First-principles data

Task: estimate the HSE06 + spin-orbit coupling result for holes in Na2P2S6 (space group P21/m, monoclinic).
Answer: Seebeck coefficient S at T = 300 K and doping concentration 1e+18 cm⁻³ 691 μV K⁻¹, Seebeck coefficient S at T = 300 K and doping concentration 1e+19 cm⁻³ 493 μV K⁻¹, Seebeck coefficient S at T = 300 K and doping concentration 1e+20 cm⁻³ 298 μV K⁻¹ and Seebeck coefficient S at T = 300 K and doping concentration 1e+21 cm⁻³ 118 μV K⁻¹

Q: What does r²SCAN + spin-orbit coupling give for holes in Ca3BiAs (calcium bismuth arsenide) (space group Pmmn, orthorhombic) (remark: The undoped crystal's own electrons and holes change the coefficient by 10 μV/K or more up to 10¹⁹ per cm³ at 900 K, and the second set's often at heavier doping and lower temperature too. Those values, of which some even have their sign reversed, hang on the gap, and on giving electrons and holes the same relaxation time. r2SCAN usually makes a gap too narrow. HSE06 gives these bands a gap of 0.90 eV)?
A: The Seebeck coefficient S at T = 300 K and doping concentration 1e+18 cm⁻³ is 496 μV K⁻¹, the Seebeck coefficient S at T = 300 K and doping concentration 1e+19 cm⁻³ is 300 μV K⁻¹, the Seebeck coefficient S at T = 300 K and doping concentration 1e+20 cm⁻³ is 118 μV K⁻¹ and the Seebeck coefficient S at T = 300 K and doping concentration 1e+21 cm⁻³ is 32 μV K⁻¹.

Q: What does HSE06 + spin-orbit coupling give for holes in NH4In(HPO3)2 (space group P63mc, hexagonal)?
A: The Seebeck coefficient S at T = 300 K and doping concentration 1e+18 cm⁻³ is 640 μV K⁻¹, the Seebeck coefficient S at T = 300 K and doping concentration 1e+19 cm⁻³ is 442 μV K⁻¹, the Seebeck coefficient S at T = 300 K and doping concentration 1e+20 cm⁻³ is 244 μV K⁻¹ and the Seebeck coefficient S at T = 300 K and doping concentration 1e+21 cm⁻³ is 63 μV K⁻¹.

Q: What does HSE06 give for conduction electrons in holmium hydroxide (space group P63/m, hexagonal)?
A: The Seebeck coefficient S at T = 300 K and doping concentration 1e+18 cm⁻³ is -418 μV K⁻¹, the Seebeck coefficient S at T = 300 K and doping concentration 1e+19 cm⁻³ is -227 μV K⁻¹ and the Seebeck coefficient S at T = 300 K and doping concentration 1e+20 cm⁻³ is -76 μV K⁻¹.

Q: What does HSE06 + spin-orbit coupling give for holes in BaAgAs (barium silver arsenide) (space group P63/mmc, hexagonal)?
A: The Seebeck coefficient S at T = 300 K and doping concentration 1e+18 cm⁻³ is 272 μV K⁻¹, the Seebeck coefficient S at T = 300 K and doping concentration 1e+19 cm⁻³ is 124 μV K⁻¹ and the Seebeck coefficient S at T = 300 K and doping concentration 1e+20 cm⁻³ is 60 μV K⁻¹.

Q: What does r²SCAN + spin-orbit coupling give for holes in Pt-Cu-In compound Pt2CuIn (space group P4/mmm, tetragonal) (remark: The undoped crystal's own electrons and holes change the coefficient by 10 μV/K or more up to 10²¹ per cm³ at 300 K, up to 10²¹ at 600 K and up to 10²¹ at 900 K, and the second set's often at heavier doping and lower temperature too. Those values hang on the overlap, and on giving electrons and holes the same relaxation time)?
A: The Seebeck coefficient S at T = 300 K and doping concentration 1e+18 cm⁻³ is 1 μV K⁻¹, the Seebeck coefficient S at T = 300 K and doping concentration 1e+19 cm⁻³ is 1 μV K⁻¹, the Seebeck coefficient S at T = 300 K and doping concentration 1e+20 cm⁻³ is 1 μV K⁻¹ and the Seebeck coefficient S at T = 300 K and doping concentration 1e+21 cm⁻³ is 1 μV K⁻¹.

Q: What does r²SCAN + spin-orbit coupling give for holes in In2SiF6 (space group Fmmm, orthorhombic)?
A: The Seebeck coefficient S at T = 300 K and doping concentration 1e+18 cm⁻³ is 531 μV K⁻¹, the Seebeck coefficient S at T = 300 K and doping concentration 1e+19 cm⁻³ is 334 μV K⁻¹, the Seebeck coefficient S at T = 300 K and doping concentration 1e+20 cm⁻³ is 147 μV K⁻¹ and the Seebeck coefficient S at T = 300 K and doping concentration 1e+21 cm⁻³ is 34 μV K⁻¹.

Q: What does r²SCAN + spin-orbit coupling give for electrons in BaP3 (space group C2/m) (remark: The undoped crystal's own electrons and holes change the coefficient by 10 μV/K or more up to 10¹⁹ per cm³ at 900 K, and the second set's often at heavier doping and lower temperature too. Those values hang on the gap, and on giving electrons and holes the same relaxation time. r2SCAN usually makes a gap too narrow. HSE06 gives these bands a gap of 1.16 eV)?
A: The Seebeck coefficient S at T = 300 K and doping concentration 1e+18 cm⁻³ is -454 μV K⁻¹, the Seebeck coefficient S at T = 300 K and doping concentration 1e+19 cm⁻³ is -259 μV K⁻¹ and the Seebeck coefficient S at T = 300 K and doping concentration 1e+20 cm⁻³ is -88 μV K⁻¹.

Task: estimate the HSE06 + spin-orbit coupling result for holes in Ba5Sb3F (space group I4/mcm, tetragonal).
Answer: Seebeck coefficient S at T = 300 K and doping concentration 1e+18 cm⁻³ 392 μV K⁻¹, Seebeck coefficient S at T = 300 K and doping concentration 1e+19 cm⁻³ 205 μV K⁻¹, Seebeck coefficient S at T = 300 K and doping concentration 1e+20 cm⁻³ 76 μV K⁻¹ and Seebeck coefficient S at T = 300 K and doping concentration 1e+21 cm⁻³ 22 μV K⁻¹

Task: estimate the r²SCAN + spin-orbit coupling result for holes in BaAgF5 (barium silver fluoride) (space group P-1, triclinic) (remark: The undoped crystal's own electrons and holes change the coefficient by 10 μV/K or more up to 10¹⁸ per cm³ at 900 K, and the second set's often at heavier doping and lower temperature too. Those values hang on the gap, and on giving electrons and holes the same relaxation time. r2SCAN usually makes a gap too narrow. HSE06 gives these bands a gap of 2.98 eV).
Answer: Seebeck coefficient S at T = 300 K and doping concentration 1e+18 cm⁻³ 741 μV K⁻¹, Seebeck coefficient S at T = 300 K and doping concentration 1e+19 cm⁻³ 543 μV K⁻¹, Seebeck coefficient S at T = 300 K and doping concentration 1e+20 cm⁻³ 345 μV K⁻¹ and Seebeck coefficient S at T = 300 K and doping concentration 1e+21 cm⁻³ 151 μV K⁻¹

Task: estimate the r²SCAN + spin-orbit coupling result for holes in Mg2TaN3 (magnesium tantalum nitride) (space group C2/c, monoclinic).
Answer: Seebeck coefficient S at T = 300 K and doping concentration 1e+18 cm⁻³ 449 μV K⁻¹, Seebeck coefficient S at T = 300 K and doping concentration 1e+19 cm⁻³ 255 μV K⁻¹, Seebeck coefficient S at T = 300 K and doping concentration 1e+20 cm⁻³ 95 μV K⁻¹ and Seebeck coefficient S at T = 300 K and doping concentration 1e+21 cm⁻³ 29 μV K⁻¹

Q: What does r²SCAN + spin-orbit coupling give for holes in Ca2ZnWN4 (calcium zinc tungsten nitride) (space group Pmn21, orthorhombic) (remark: The holes are so heavy that they may hop rather than move in bands, which the calculation assumes)?
A: The Seebeck coefficient S at T = 300 K and doping concentration 1e+18 cm⁻³ is 762 μV K⁻¹, the Seebeck coefficient S at T = 300 K and doping concentration 1e+19 cm⁻³ is 564 μV K⁻¹, the Seebeck coefficient S at T = 300 K and doping concentration 1e+20 cm⁻³ is 368 μV K⁻¹ and the Seebeck coefficient S at T = 300 K and doping concentration 1e+21 cm⁻³ is 187 μV K⁻¹.

Task: estimate the r²SCAN + spin-orbit coupling result for conduction electrons in SrCaZnN2 (strontium calcium zinc nitride) (space group I4mm, tetragonal) (remark: The undoped crystal's own electrons and holes change the coefficient by 10 μV/K or more up to 10¹⁸ per cm³ at 900 K, and the second set's often at heavier doping and lower temperature too. Those values hang on the gap, and on giving electrons and holes the same relaxation time. r2SCAN usually makes a gap too narrow. HSE06 gives these bands a gap of 1.68 eV).
Answer: Seebeck coefficient S at T = 300 K and doping concentration 1e+18 cm⁻³ -621 μV K⁻¹, Seebeck coefficient S at T = 300 K and doping concentration 1e+19 cm⁻³ -428 μV K⁻¹, Seebeck coefficient S at T = 300 K and doping concentration 1e+20 cm⁻³ -256 μV K⁻¹ and Seebeck coefficient S at T = 300 K and doping concentration 1e+21 cm⁻³ -104 μV K⁻¹

Q: What does r²SCAN + spin-orbit coupling give for electrons in AgMg2InSe4 (space group I-42m)?
A: The Seebeck coefficient S at T = 300 K and doping concentration 1e+18 cm⁻³ is -272 μV K⁻¹, the Seebeck coefficient S at T = 300 K and doping concentration 1e+19 cm⁻³ is -106 μV K⁻¹ and the Seebeck coefficient S at T = 300 K and doping concentration 1e+20 cm⁻³ is -28 μV K⁻¹.

Task: estimate the r²SCAN + spin-orbit coupling result for holes in Ag2SiSe3 (space group Cmc21, orthorhombic) (remark: The undoped crystal's own electrons and holes change the coefficient by 10 μV/K or more up to 10¹⁸ per cm³ at 900 K, and the second set's often at heavier doping and lower temperature too. Those values hang on the gap, and on giving electrons and holes the same relaxation time. r2SCAN usually makes a gap too narrow. HSE06 gives these bands a gap of 1.47 eV).
Answer: Seebeck coefficient S at T = 300 K and doping concentration 1e+18 cm⁻³ 512 μV K⁻¹, Seebeck coefficient S at T = 300 K and doping concentration 1e+19 cm⁻³ 315 μV K⁻¹, Seebeck coefficient S at T = 300 K and doping concentration 1e+20 cm⁻³ 133 μV K⁻¹ and Seebeck coefficient S at T = 300 K and doping concentration 1e+21 cm⁻³ 42 μV K⁻¹

Q: What does HSE06 + spin-orbit coupling give for holes in Sr3Y2O6 (space group I4/mmm)?
A: The Seebeck coefficient S at T = 300 K and doping concentration 1e+18 cm⁻³ is 565 μV K⁻¹, the Seebeck coefficient S at T = 300 K and doping concentration 1e+19 cm⁻³ is 367 μV K⁻¹, the Seebeck coefficient S at T = 300 K and doping concentration 1e+20 cm⁻³ is 171 μV K⁻¹ and the Seebeck coefficient S at T = 300 K and doping concentration 1e+21 cm⁻³ is 56 μV K⁻¹.

Q: What does HSE06 + spin-orbit coupling give for holes in Ag2AuAsS4 (space group I-4, tetragonal)?
A: The Seebeck coefficient S at T = 300 K and doping concentration 1e+18 cm⁻³ is 482 μV K⁻¹, the Seebeck coefficient S at T = 300 K and doping concentration 1e+19 cm⁻³ is 302 μV K⁻¹, the Seebeck coefficient S at T = 300 K and doping concentration 1e+20 cm⁻³ is 199 μV K⁻¹ and the Seebeck coefficient S at T = 300 K and doping concentration 1e+21 cm⁻³ is 112 μV K⁻¹.

Task: estimate the HSE06 result for holes in TmBi2O4Cl (space group P4/mmm, tetragonal).
Answer: Seebeck coefficient S at T = 300 K and doping concentration 1e+18 cm⁻³ 557 μV K⁻¹, Seebeck coefficient S at T = 300 K and doping concentration 1e+19 cm⁻³ 360 μV K⁻¹, Seebeck coefficient S at T = 300 K and doping concentration 1e+20 cm⁻³ 175 μV K⁻¹ and Seebeck coefficient S at T = 300 K and doping concentration 1e+21 cm⁻³ 65 μV K⁻¹

Task: estimate the r²SCAN + spin-orbit coupling result for conduction electrons in MgNi2H3 (magnesium nickel hydride) (space group Cmce, orthorhombic) (remark: The undoped crystal's own electrons and holes change the coefficient by 10 μV/K or more up to 10²¹ per cm³ at 300 K, up to 10²¹ at 600 K and up to 10²¹ at 900 K, and the second set's often at heavier doping and lower temperature too. Those values, of which some even have their sign reversed, hang on the overlap, and on giving electrons and holes the same relaxation time. r2SCAN can close a real gap).
Answer: Seebeck coefficient S at T = 300 K and doping concentration 1e+18 cm⁻³ 0 μV K⁻¹, Seebeck coefficient S at T = 300 K and doping concentration 1e+19 cm⁻³ 0 μV K⁻¹, Seebeck coefficient S at T = 300 K and doping concentration 1e+20 cm⁻³ 1 μV K⁻¹ and Seebeck coefficient S at T = 300 K and doping concentration 1e+21 cm⁻³ 2 μV K⁻¹

Q: What does HSE06 + spin-orbit coupling give for electrons in defect chalcopyrite HgGa2Te4 (space group I-4)?
A: The Seebeck coefficient S at T = 300 K and doping concentration 1e+18 cm⁻³ is -371 μV K⁻¹, the Seebeck coefficient S at T = 300 K and doping concentration 1e+19 cm⁻³ is -194 μV K⁻¹ and the Seebeck coefficient S at T = 300 K and doping concentration 1e+20 cm⁻³ is -74 μV K⁻¹.

Task: estimate the HSE06 + spin-orbit coupling result for holes in K2Pb(SO4)2 (space group R-3m).
Answer: Seebeck coefficient S at T = 300 K and doping concentration 1e+18 cm⁻³ 718 μV K⁻¹, Seebeck coefficient S at T = 300 K and doping concentration 1e+19 cm⁻³ 520 μV K⁻¹, Seebeck coefficient S at T = 300 K and doping concentration 1e+20 cm⁻³ 322 μV K⁻¹ and Seebeck coefficient S at T = 300 K and doping concentration 1e+21 cm⁻³ 128 μV K⁻¹

Task: estimate the HSE06 result for electrons in Dy2O2(CN2) (space group P-3m1).
Answer: Seebeck coefficient S at T = 300 K and doping concentration 1e+18 cm⁻³ -455 μV K⁻¹, Seebeck coefficient S at T = 300 K and doping concentration 1e+19 cm⁻³ -262 μV K⁻¹, Seebeck coefficient S at T = 300 K and doping concentration 1e+20 cm⁻³ -100 μV K⁻¹ and Seebeck coefficient S at T = 300 K and doping concentration 1e+21 cm⁻³ -35 μV K⁻¹

Task: estimate the HSE06 + spin-orbit coupling result for holes in Ca3AsN (space group Pm-3m, cubic).
Answer: Seebeck coefficient S at T = 300 K and doping concentration 1e+18 cm⁻³ 401 μV K⁻¹, Seebeck coefficient S at T = 300 K and doping concentration 1e+19 cm⁻³ 212 μV K⁻¹, Seebeck coefficient S at T = 300 K and doping concentration 1e+20 cm⁻³ 78 μV K⁻¹ and Seebeck coefficient S at T = 300 K and doping concentration 1e+21 cm⁻³ 28 μV K⁻¹

Q: What does r²SCAN + spin-orbit coupling give for conduction electrons in Mg5Pd10Si16 (magnesium palladium silicide) (space group F-43m, cubic) (remark: The undoped crystal's own electrons and holes change the coefficient by 10 μV/K or more up to 10²¹ per cm³ at 300 K, up to 10²¹ at 600 K and up to 10²¹ at 900 K, and the second set's often at heavier doping and lower temperature too. Those values hang on the overlap, and on giving electrons and holes the same relaxation time. HSE06 gives these bands no gap)?
A: The Seebeck coefficient S at T = 300 K and doping concentration 1e+18 cm⁻³ is -73 μV K⁻¹, the Seebeck coefficient S at T = 300 K and doping concentration 1e+19 cm⁻³ is -73 μV K⁻¹, the Seebeck coefficient S at T = 300 K and doping concentration 1e+20 cm⁻³ is -73 μV K⁻¹ and the Seebeck coefficient S at T = 300 K and doping concentration 1e+21 cm⁻³ is -41 μV K⁻¹.

Q: What does HSE06 + spin-orbit coupling give for conduction electrons in lead dioxide (space group C2/m, monoclinic)?
A: The Seebeck coefficient S at T = 300 K and doping concentration 1e+18 cm⁻³ is -281 μV K⁻¹, the Seebeck coefficient S at T = 300 K and doping concentration 1e+19 cm⁻³ is -112 μV K⁻¹ and the Seebeck coefficient S at T = 300 K and doping concentration 1e+20 cm⁻³ is -29 μV K⁻¹.

Q: What does HSE06 + spin-orbit coupling give for conduction electrons in Rb2Hg2PdBr8 (rubidium mercury palladium bromide) (space group C2/m, monoclinic)?
A: The Seebeck coefficient S at T = 300 K and doping concentration 1e+18 cm⁻³ is -659 μV K⁻¹, the Seebeck coefficient S at T = 300 K and doping concentration 1e+19 cm⁻³ is -460 μV K⁻¹, the Seebeck coefficient S at T = 300 K and doping concentration 1e+20 cm⁻³ is -261 μV K⁻¹ and the Seebeck coefficient S at T = 300 K and doping concentration 1e+21 cm⁻³ is -61 μV K⁻¹.

Task: estimate the HSE06 + spin-orbit coupling result for conduction electrons in CaPtGe2 (calcium platinum germanide) (space group Immm, orthorhombic).
Answer: Seebeck coefficient S at T = 300 K and doping concentration 1e+18 cm⁻³ -3 μV K⁻¹, Seebeck coefficient S at T = 300 K and doping concentration 1e+19 cm⁻³ -3 μV K⁻¹, Seebeck coefficient S at T = 300 K and doping concentration 1e+20 cm⁻³ -3 μV K⁻¹ and Seebeck coefficient S at T = 300 K and doping concentration 1e+21 cm⁻³ -1 μV K⁻¹

Q: What does r²SCAN + spin-orbit coupling give for conduction electrons in Be2PN3 (space group Cmc21, orthorhombic)?
A: The Seebeck coefficient S at T = 300 K and doping concentration 1e+18 cm⁻³ is -425 μV K⁻¹, the Seebeck coefficient S at T = 300 K and doping concentration 1e+19 cm⁻³ is -233 μV K⁻¹, the Seebeck coefficient S at T = 300 K and doping concentration 1e+20 cm⁻³ is -80 μV K⁻¹ and the Seebeck coefficient S at T = 300 K and doping concentration 1e+21 cm⁻³ is -59 μV K⁻¹.

Q: What does HSE06 + spin-orbit coupling give for holes in BaLa2PtO5 (barium lanthanum platinum oxide) (space group P4/mbm, tetragonal)?
A: The Seebeck coefficient S at T = 300 K and doping concentration 1e+18 cm⁻³ is 671 μV K⁻¹, the Seebeck coefficient S at T = 300 K and doping concentration 1e+19 cm⁻³ is 473 μV K⁻¹, the Seebeck coefficient S at T = 300 K and doping concentration 1e+20 cm⁻³ is 281 μV K⁻¹ and the Seebeck coefficient S at T = 300 K and doping concentration 1e+21 cm⁻³ is 124 μV K⁻¹.

Q: What does HSE06 + spin-orbit coupling give for conduction electrons in AgZn2GaTe4 (silver zinc gallium telluride) (space group I-42m, tetragonal)?
A: The Seebeck coefficient S at T = 300 K and doping concentration 1e+18 cm⁻³ is -218 μV K⁻¹, the Seebeck coefficient S at T = 300 K and doping concentration 1e+19 cm⁻³ is -74 μV K⁻¹ and the Seebeck coefficient S at T = 300 K and doping concentration 1e+20 cm⁻³ is -39 μV K⁻¹.

Q: What does r²SCAN + spin-orbit coupling give for holes in anorpiment (arsenic(III) sulfide) (space group P-1, triclinic)?
A: The Seebeck coefficient S at T = 300 K and doping concentration 1e+18 cm⁻³ is 548 μV K⁻¹, the Seebeck coefficient S at T = 300 K and doping concentration 1e+19 cm⁻³ is 350 μV K⁻¹, the Seebeck coefficient S at T = 300 K and doping concentration 1e+20 cm⁻³ is 163 μV K⁻¹ and the Seebeck coefficient S at T = 300 K and doping concentration 1e+21 cm⁻³ is 37 μV K⁻¹.

Q: What does HSE06 + spin-orbit coupling give for conduction electrons in AgHg2InTe4 (silver mercury indium telluride) (space group I-42m, tetragonal)?
A: The Seebeck coefficient S at T = 300 K and doping concentration 1e+18 cm⁻³ is -104 μV K⁻¹ and the Seebeck coefficient S at T = 300 K and doping concentration 1e+19 cm⁻³ is -38 μV K⁻¹.